Computed values

With r2SCAN, we obtain for a 2D sheet of Hf3VS4Se4 in No. 6 (2 layers thick) a magnetization M of 0.09 μ_B/atom. Calculations on HfPdIn(10-10) surface in No. 189 (t_film = 13.1 Å) with LDA yield a vacuum work function of 4.14 eV. Calculations on LaPdP(11-20) surface in No. 194 (t_film = 6.3 Å) with PBEsol yield a DOS near E_F (about ±0.2 eV) of 0.191 states/eV per atom. With HSE06, we obtain for the point defect Mn_Ti (next to 1 C and 5 O) in Ti4CO5 in No. 2 (1 out of 12) (remark: doubtful: it includes the strain energy of another functional's geometry) a substitution energy of 2.41 eV. Calculations on the point defect C_N (next to 3 Ga and 3 Y) in Y2Sc2GaN5 in No. 160 (1 out of 15) with r2SCAN yield a lattice parameter a of 3.298 Å, a cell length c of 39.38 Å, an average distance from the impurity site to the 6 nearest atoms of 2.339 Å and an atomic volume change ΔΩ/Ω_0 of 0.874 %. With HSE06, we obtain for W substituting for Pd in Pd in Fm-3m (1 in 27) a DOS near E_F (about ±0.4 eV) of 1.046 states/eV per atom. With PBEsol, we obtain for ZrPo(10-10) surface in No. 194 (t_film = 13.0 Å) a surface energy of 0.70 J/m^2. Calculations on VAu8(110) surface in No. 139 (t_film = 18.5 Å) with PBEsol+DMFT (remark: not the ground state) yield a calculated band gap of 0.00 eV. Calculations on a (100)-cut slab of TiFePt2 (~8 Å slab cut parallel to {110} of the tetragonal parent structure, with Ru occupying the outermost Fe sites) with PBEsol yield a magnetization M of 0.32 μ_B/atom. With PBEsol, we obtain for TiTaC2 in I41/amd a DOS near E_F (about ±0.4 eV) of 0.279 states/eV per atom. Calculations on YAgTe2 in No. 113 with LDA yield a formation energy from the elements of -0.91 eV per atom. With r2SCAN+D3(BJ), we obtain for a 2D sheet of VSe2H in No. 160 (3 layers thick) a CBM depth below vacuum of 4.47 eV. Calculations on the point defect Cd_In (5-fold site) in CaAu2In2 in No. 2 (1 out of 12) with r2SCAN yield a lattice parameter a of 4.819 Å, a b-axis lattice constant of 5.358 Å, a cell length c of 9.364 Å, an average distance from the impurity site to the 5 nearest atoms of 2.857 Å and an atomic volume change ΔΩ/Ω_0 of -0.450 %. With r2SCAN, we obtain for the point defect Hf_Zr (14-fold site) in ZrCoSi2 in No. 71 (1 out of 8) a substitution energy of 0.36 eV. With HSE06, we obtain for In3Ga2As3Sb2(100) surface in No. 44 (t_film = 8.6 Å) a calculated band gap of 1.24 eV. Calculations on a (10-11)-cut slab of Ta5Nb2Ni6 (thickness t ≈ 8 Å (ordered-cell indices)) with HISS yield a vacuum work function of 4.34 eV. With PET-OMat-S (machine-learned potential), we obtain for MnRhCoGe in No. 216 a formation energy from the elements of -0.32 eV per atom. Calculations on Hf4AlC2Se(11-20) surface in No. 187 (t_film = 5.0 Å) with LDA yield a vacuum work function of 3.66 eV. Calculations on In4AlN5 in Cm with PET-MAD-S 1.6 (machine-learned potential) yield a bulk modulus K of 149 GPa. Calculations on ScZrCu4Ga2(11-20) surface in No. 187 (t_film = 6.2 Å) with BEEF-vdW yield a vacuum work function of 4.57 eV. Calculations on a neutral Cl-on-Os antisite in OsTlCl6 in R-3m (32-atom cell) with r2SCAN yield a net spin magnetisation per cell of 3 Bohr magnetons and a largest on-site spin moment of 1.761 Bohr magnetons. Calculations on the point defect Pt_Zr in zirconium(IV) oxide in No. 29 (1 out of 16) with HSE12s+SOC yield a calculated widest band gap in the vicinity of the Fermi level of 4.471 eV and a calculated HOMO-LUMO gap of 4.471 eV. Experiment gives undoped ZrO2 (phase not stated) a band gap of 5.8 eV (indirect). Calculations on Y2PtSi(010) surface in No. 38 (t_film = 9.9 Å) with r2SCAN+SOC yield a vacuum work function of 3.68 eV. Calculations on Mg6Bi2N in No. 225 with r2SCAN yield a DOS near E_F (about ±0.2 eV) of 0.339 states/eV per atom.